With r2SCAN, we obtain for an In atom (neighbours O at 2.13, 2.13, 2.14, 2.16, 2.30 and 2.42 Å; nearest metal Zn at 3.01 Å) in a-InGaZnO4 (cooling rate 270 K/ps) (quenched sample no. 4, free of defects) (remark: not checked against measurements; a learned potential made the glass) an initial-state In 1s core-level binding energy shift relative to the In average in the defect-free film of 0.04 eV.